First-principles data

We ran LDA on the polar Pca2₁ phase of Hf0.5Zr0.5O2 with 3.12 cat.% Mg and compensating vacancies on 1.56% of O sites ((111)-oriented film at -2% epitaxial strain, biaxial, one Zr16Hf15MgO63 special quasirandom structure, uniform switching through the t-phase) (remark: not checked against measurements; the tetragonal structure is distorted) and found that its energy barrier for polarization reversal is 37.6 meV per formula unit, its relative energy of the reversed state (initial state = 0, dopants not redistributed) is 13.2 meV per formula unit and its spontaneous polarization P_s (half the switched charge along c) is 54.8 μC cm⁻².

We ran HSE06 on a Si dopant on a Dy site in cubic dysprosium(III) oxide (Wyckoff 24d, CN = 6 (O), d_avg = 2.28 Å, μ_i = μ_i(elemental phase)) (remark: the guest's 4f shell is frozen; not checked against measurements) and found that its formation energy ΔE_f with the Fermi level at the center of the bandgap is 2.83 eV, its equilibrium charge state for a mid-gap Fermi level is 1 e, its formation energy in the +1 charge state with the Fermi level at the valence band maximum is 0.09 eV and its formation energy in the 0 charge state with the Fermi level at the valence band maximum is 4.94 eV.